compound & space group & theory & calculated band gap [eV] \\
\hline
Tl2PbI4 & Cmmm & G0W0 with spin-orbit coupling & 2.6 \\
Nb$_{4}$Mn$_{4}$GaSb$_{3}$ & P$\bar{4}$3m, no. 215 & GGA-PBE & 0.0 \\